crystal, symmetry, functional, result, measured
Rb2MgZn2Si2H10, "P-1, #2", r2SCAN, density 2.46 g/cm³; energy above competing phases 21 meV/atom; cohesive energy 2.45 eV/atom, -
ordered LiSr0.5Ca0.5GaN2, "P2_1/c, #14", r2SCAN, density 4.52 g/cm³; energy above competing phases 10 meV/atom; cohesive energy 3.98 eV/atom, -
Gd2Th2UO10, "Immm, #71", r2SCAN, density 9.57 g/cm³; energy above competing phases 13 meV/atom; cohesive energy 7.45 eV/atom, -
PbZn8Ge3O16, "P2, #3", r2SCAN, density 6.56 g/cm³; energy above competing phases 20 meV/atom; cohesive energy 4.16 eV/atom, -
NaSr4B3N6, Im-3m, r²SCAN+rVV10, density 3.85 g/cm³; energy above competing phases -63 meV/atom; cohesive energy 5.34 eV/atom, "density = 3.754 g/cm³ (cubic, calculated from X-ray cell)"
LuTh3C4, Cm, r2SCAN, density 9.80 g/cm³; energy above competing phases 92 meV/atom; cohesive energy 6.93 eV/atom; states at Fermi level 0.49 per eV per atom, -
CsAgTe, "Pmma, #51", r²SCAN+rVV10, density 5.14 g/cm³; energy above competing phases 42 meV/atom; cohesive energy 2.87 eV/atom, -
Th2As2S, "Pnma, #62", r²SCAN+rVV10, density 8.34 g/cm³; energy above competing phases 103 meV/atom; cohesive energy 6.07 eV/atom; states at Fermi level 0.08 per eV per atom, -
Sc2AuB3, "P-3m1, #164", r2SCAN, density 7.15 g/cm³; energy above competing phases 113 meV/atom; cohesive energy 5.79 eV/atom; states at Fermi level 0.41 per eV per atom, -
V8Si8As7Te, "P4mm, #99", revTPSS, density 6.21 g/cm³; states at Fermi level 0.24 per eV per atom, -
B2 ZrCo, "Pm-3m, #221", r2SCAN, density 7.54 g/cm³; cohesive energy 5.53 eV/atom; states at Fermi level 0.52 per eV per atom, density = 7.7 g/cm³
Li3Zr2Ir4Te12, P2/m, r²SCAN+D4, density 8.00 g/cm³; energy above competing phases 36 meV/atom; states at Fermi level 0.21 per eV per atom, -
Cu2CdSiS4, I-42m, r²SCAN+rVV10, density 4.37 g/cm³; energy above competing phases -15 meV/atom; cohesive energy 3.97 eV/atom, "Cu2CdSiS4 (orthorhombic, Pmn21): density = 4.27 g/cm³ (X-ray density)"
LiAg3Ta4O12, "R3c, #161", r2SCAN, density 8.66 g/cm³; energy above competing phases 19 meV/atom; cohesive energy 6.20 eV/atom, -
Ni4ZnB4, Immm, r2SCAN, density 7.39 g/cm³; energy above competing phases 47 meV/atom; cohesive energy 5.18 eV/atom; states at Fermi level 0.23 per eV per atom, -
Fe3NiPt2, "C2/m, #12", r2SCAN, density 12.94 g/cm³; energy above competing phases 68 meV/atom; cohesive energy 5.21 eV/atom; states at Fermi level 0.60 per eV per atom, -